Calculated properties

Crystal & Symmetry & Case & Functional & Result \\
\hline
CuO$_{2}$Sn & #99 & - & PBE+U+D3(BJ) & DOS within ~0.2 eV of E$_{F}$ 0.403 states/eV per atom; average v$_{F}$ 3.537 10⁵ m/s \\
SnPbSi4C5Ge & Cm & - & GGA-PBEsol & DOS within ~0.4 eV of E$_{F}$ 0.077 states/eV per atom; energy of mixing ΔE$_{mix}$ (reference states: Sn$_{2}$Si$_{4}$C$_{5}$Ge and Pb$_{2}$Si$_{4}$C$_{5}$Ge, both in space group Cm) 5.155 meV per atom \\
Sb4Se3Te3 & C2/m & sheet, 2 layers & r²SCAN+D4 & IP 5.06 eV \\
Si$_{8}$TaW$_{3}$ & #123 & - & LAK & DOS within ~0.4 eV of E$_{F}$ 0.203 states/eV per atom \\
rutile O$_{2}$V & - & (001) slab, 5.4 Å thick film & PET-MAD-S 1.6 (machine-learned potential) & surface formation energy 1.22 J/m2 \\
C$_{3}$Ge$_{2}$Si$_{3}$Sn$_{2}$ & #156 & Sn-site Sb (Sb$_\text{Sn}$) (3-fold site), 1 out of 6 & r²SCAN & substitution energy 1.60 eV \\
Bi$_{2}$O$_{6}$SnZn & #146 & Bi-site Ti (Ti$_\text{Bi}$) (site 2 of 2), 1 out of 8 & PET-OMat-S (machine-learned potential) & substitution energy -3.51 eV \\
InGaSSe & R3m & sheet, 1 layer & PBEsol+D3(BJ) & cleavage energy E$_{cl}$ 0.47 J/m2 \\